First-principles data

We ran r2SCAN+rVV10 on a 180° domain wall of (100) orientation in HfO2 in its polar orthorhombic Pca2_1 structure (same tetragonal pattern in both domains, no polar-layer offset, +3% strain along a and 0% along b, both perpendicular to the polarization) and found that its average hafnium bond length within a domain is 2.160 Å, its mean bond length of Hf at the wall is 2.157 Å and its mean hafnium bond length at the transition state of the moving domain wall is 2.171 Å.